Formula & Case & Method & Remark & Result \\
\hline
Si & aluminum on a lattice site adjacent to sulfur on a lattice site, charge 0, spin 1/2, about Cs symmetry, nucleus: Si with 4 Si at 2.35 to 2.36 Å, 3.66 Å from the atom with the most spin & HSE & the isotropic part lacks core polarization & principal ²⁹Si hyperfine value (smallest in size) -19.3 MHz; principal ²⁹Si hyperfine value (middle in size) -21.0 MHz; principal ²⁹Si hyperfine value (largest in size) -24.2 MHz \\
polar orthorhombic (Pca21) Hf0.5Zr0.5O2 with Mg on 6.25% of the cation sites and compensating vacancies on 3.12% of the O sites & (001) epitaxial film, 0% biaxial strain, alloy modeled by one Hf15Zr15Mg2O62 SQS & r2SCAN+rVV10 & not checked against measurements & mean static permittivity (at fixed strain) 23.3; static permittivity normal to the film (at fixed strain) 26.3; mean optical permittivity 4.75; static permittivity along the long axis a (at fixed strain) 19.7; static permittivity along b (at fixed strain) 23.9; static permittivity along the polar axis c (at fixed strain) 26.3 \\